L12 Pt3Ag [Pm-3m] by r2SCAN (remark: doubtful) => density of states within about 0.2 eV of the Fermi level 0.891 states/eV per atom
TlNi3Y2Ge4 [P-4m2] by PBEsol => density of states within about 0.2 eV of the Fermi level 0.346 states/eV per atom, elastic constant C11 163.0 GPa, elastic constant C12 69.83 GPa, elastic constant C13 97.98 GPa, elastic constant C33 159.7 GPa, elastic constant C44 -13.06 GPa
Al3Ag2Y2 [C2/m] by vdW-DF3-opt2 => density of states within about 0.2 eV of the Fermi level 0.499 states/eV per atom
Co2YP2 [P4/nmm] by HSE06 => density of states within about 0.2 eV of the Fermi level 0.277 states/eV per atom, spin polarisation near the Fermi level -5.57 %, largest spin moment on one atom 1.067 μB
AuIn2SnBi [P3m1] by BLYP => density of states within about 0.2 eV of the Fermi level 0.505 states/eV per atom
monoclinic NbTe2, biaxial ε∥ = -1%, (100) plane by BLYP => density of states within about 0.2 eV of the Fermi level 0.451 states/eV per atom
CuCoTi [I4mm] by mBEEF => density of states within about 0.2 eV of the Fermi level 0.580 states/eV per atom, mean Fermi velocity 2.852 10⁵ m/s, spin polarisation near the Fermi level -47.11 %, largest spin moment on one atom 1.212 μB
Ti2GaC [R3m], +2% uniaxial strain along [1-100], other dimensions held by LDA => density of states within about 0.2 eV of the Fermi level 0.341 states/eV per atom, mean Fermi velocity 4.266 10⁵ m/s
Pd2Se [P63/mmc], in the unit cell of Pd2Te by HSE06 => density of states within about 0.2 eV of the Fermi level 0.569 states/eV per atom
Sn3Pd4La2Si [P-4m2] by MS-PBEl => density of states within about 0.2 eV of the Fermi level 0.518 states/eV per atom
Co2RuFeY4 [Pm] by MGGAC => density of states within about 0.2 eV of the Fermi level 0.825 states/eV per atom, spin polarisation near the Fermi level -34.05 %, largest spin moment on one atom 2.340 μB
In3GaP2Bi2 [Amm2], in the unit cell of In3GaP2Sb2 by LDA => density of states within about 0.2 eV of the Fermi level 0.070 states/eV per atom
Mg2Hg3S2Te3 [Imm2], at 6 GPa by WC => density of states within about 0.2 eV of the Fermi level 0.283 states/eV per atom
Ni2PdCuMn2 [P4/mmm], at a pressure of 4 GPa by MS1 => density of states within about 0.2 eV of the Fermi level 0.353 states/eV per atom, spin polarisation near the Fermi level -12.27 %, largest spin moment on one atom 3.866 μB
CuMo2Ti3 [P4/mmm] by PBEsol => density of states within about 0.2 eV of the Fermi level 1.092 states/eV per atom
PbCu8 [I4/mmm] by LDA => density of states within about 0.2 eV of the Fermi level 0.290 states/eV per atom
Pt3ZrSr2Sb4 [P-4m2], biaxial ε∥ = +2.4%, (001) plane by HSE06 => density of states within about 0.2 eV of the Fermi level 0.339 states/eV per atom
HgO [I4/mmm] by PBEsol => density of states within about 0.2 eV of the Fermi level 0.376 states/eV per atom, mean Fermi velocity 3.224 10⁵ m/s
Mo4W2Nb [C2/m] by LDA => density of states within about 0.2 eV of the Fermi level 0.499 states/eV per atom
ordered In0.5Ga0.5Bi [I-42d] by r2SCAN => density of states within about 0.2 eV of the Fermi level 0.047 states/eV per atom
Pd5Pt2Fe2Mn [P4mm], biaxial ε∥ = -0.8%, (001) plane by LDA => density of states within about 0.2 eV of the Fermi level 1.053 states/eV per atom, spin polarisation near the Fermi level -25.35 %, largest spin moment on one atom 3.739 μB
B2 CoSi, biaxial ε∥ = -4.5%, (001) plane by r2SCAN+rVV10 => density of states within about 0.2 eV of the Fermi level 0.378 states/eV per atom, mean Fermi velocity 4.820 10⁵ m/s, spin polarisation near the Fermi level -23.91 %, largest spin moment on one atom 0.632 μB, energy relative to the unstrained cell 18.93 meV/atom, mean in-plane stress, positive in tension -4.849 GPa
CrSrF6 [Fm-3m] by PBEsol => density of states within about 0.2 eV of the Fermi level 0.971 states/eV per atom, spin polarisation near the Fermi level 100 %, shear modulus (Hill average) 19.90 GPa, Young's modulus (Hill average) 53.12 GPa, elastic constant C11 138.8 GPa, elastic constant C12 11.01 GPa
In4AuPd5 [P4/mmm], under biaxial strain of +3% in the (100) plane, other dimensions fixed by MS-B86bl => density of states within about 0.2 eV of the Fermi level 0.371 states/eV per atom